{"formula": "S2SnZn", "sg": "#160", "case": "ultrathin sheet, 2-layer stack", "xc": "PBE0@PBE", "remark": "doubtful", "electron affinity χ [eV]": 3.79}
{"formula": "cadmium diiodide", "case": "S replacing I in a sheet, biaxial strain ε∥ = +1%, S doping level 4.17%", "xc": "DFT (LDA)", "electron affinity χ [eV]": 6.36}
{"formula": "Hf3S8Zr", "case": "ultrathin sheet", "xc": "PBE0@PBE", "electron affinity χ [eV]": 4.43}
{"formula": "AlInO3(11-20) slab", "sg": "#161", "case": "thickness t = 5.2 Å", "xc": "PBE+D3", "electron affinity χ [eV]": 4.87}
{"formula": "AlAsGa2Sb2(010) slab", "sg": "#44", "case": "thickness t = 8.6 Å", "xc": "PBE+D3(BJ)", "electron affinity χ [eV]": 3.93}
{"formula": "lead monosulfide", "case": "ultrathin sheet", "xc": "DFT-PBEsol", "electron affinity χ [eV]": 2.90}
{"formula": "α-quartz GeO2", "sg": "P3121", "case": "(0001) surface, 7.7 Å film", "xc": "PBE0@PBE", "electron affinity χ [eV]": 4.94}
{"formula": "rocksalt stannous telluride(001) slab", "case": "thickness t = 18.9 Å", "xc": "HSEsol", "remark": "doubtful: the step to a band edge, which was taken from another method's bands, may not hold here", "electron affinity χ [eV]": 3.77, "expt.": "SnTe (cubic, Fm-3m): electron affinity 4.5 eV (298 K)"}
{"formula": "diindium trisulfide", "sg": "#166", "case": "ultrathin sheet, 1 monolayer", "xc": "DFT-HSE06", "electron affinity χ [eV]": 5.55}
{"formula": "sodium bismuth disulfide(11-20) slab", "sg": "#166", "case": "thickness t = 8.0 Å", "xc": "LAK", "electron affinity χ [eV]": 2.75}
{"formula": "alpha-platinic oxide", "sg": "#164", "case": "ultrathin sheet, 1 monolayer", "xc": "HSE03", "electron affinity χ [eV]": 5.05}
{"formula": "Sb2SeTe2(010) slab", "sg": "#8", "case": "thickness t = 8.4 Å", "xc": "DFT-PBE", "electron affinity χ [eV]": 4.02}
{"formula": "InN2Sc(010) slab", "sg": "#59", "case": "thickness t = 6.9 Å", "xc": "DFT-PBE", "electron affinity χ [eV]": 2.88}
{"formula": "hafnium titanate(110) slab", "sg": "#26", "case": "thickness t = 10.7 Å", "xc": "DFT-PBEsol", "electron affinity χ [eV]": 4.24}
{"formula": "aluminium nitride(110) slab", "sg": "#216", "case": "thickness t = 7.7 Å", "xc": "MS2", "electron affinity χ [eV]": 2.90, "expt.": "AlN (phase not stated): electron affinity 1.9 eV (clean surface, approximate)"}
{"formula": "gallium monoarsenide(110) slab", "case": "thickness t = 14.3 Å", "xc": "HSE06@PBE", "electron affinity χ [eV]": 3.89, "expt.": "electron affinity 4.07 eV (single crystal, (110) face, photoelectric threshold minus gap)"}
{"formula": "S3SeSn2", "sg": "#8", "case": "ultrathin sheet, 2-layer stack", "xc": "DFT (LDA)", "electron affinity χ [eV]": 5.57}
{"formula": "α-LiFeO2-type lithium indate(110) slab", "case": "thickness t = 9.2 Å", "xc": "TPSS", "electron affinity χ [eV]": 3.62}
{"formula": "YInAl2N4", "sg": "R3m", "case": "(11-20) surface, 4.7 Å film", "xc": "DFT-PBE", "electron affinity χ [eV]": 3.11}
{"formula": "AsIn2P(11-20) slab", "sg": "#160", "case": "thickness t = 6.4 Å", "xc": "DFT-r2SCAN", "electron affinity χ [eV]": 4.42}
{"formula": "zinc telluride", "case": "(10-10) slab, ≈7 Å thick, Te → Se substitution at the outermost Te sites", "xc": "DFT-HSE06", "electron affinity χ [eV]": 3.39}
{"formula": "thallium indium sulfide-II(11-20) slab", "sg": "#166", "case": "thickness t = 7.7 Å", "xc": "HSE06@PBE", "electron affinity χ [eV]": 4.32}
{"formula": "Al3AsInSb3(11-20) slab", "sg": "#160", "case": "thickness t = 8.7 Å", "xc": "HSEsol", "electron affinity χ [eV]": 4.13}
{"formula": "CdLi4P2(11-20) slab", "sg": "#166", "case": "thickness t = 4.4 Å", "xc": "HSE06@PBE", "electron affinity χ [eV]": 2.29}